r²SCAN run on InPdTi in P6_3/mmc, (10-10) surface plane, 12.0 Å thick film finished: density of states within about 0.2 eV of the Fermi level = 0.906 states/eV per atom
HSE06 run on Sr2AgGa in P4/mmm finished: density of states within about 0.2 eV of the Fermi level = 0.597 states/eV per atom